First-principles data

DFT (r2SCAN) predicts that a Zn atom (bonded to 4 O; 3.97 Å from the defect) at interstitial H (charge -1; as a hydroxyl; nearest metals Zn at 2.5 Å, Ga at 2.6 Å, Ga at 2.6 Å, Zn at 2.7 Å and In at 3.0 Å) in am-InGaZnO<sub>4</sub> (remark: such values missed their lab check; a learned potential made the glass; it may ionize in a larger cell; metals trap two of the electrons, and in HSE06 such forms are almost never as stable as charge +1; includes a lasting rearrangement of the glass) has a quadrupole coupling C_Q of ⁶⁷Zn of 19.3 MHz and a field-gradient asymmetry η of 0.41.